First-principles data

single Zr atom on suspended h-BN monolayer with a tetravacancy centred on one N whose 6 edge atoms are each terminated by one H, at the top of the penetration barrier by r2SCAN+rVV10 -> r_min(Zr–B) 2.65 Å, deformation energy of the sheet 1.56 eV